First-principles data

TlScLi$_{2}$S$_{2}$Se$_{2}$ (No. 1) by r²SCANh => mixing energy relative to LiTlSSe and LiScSSe in the Cc structure 7.494 meV atom⁻¹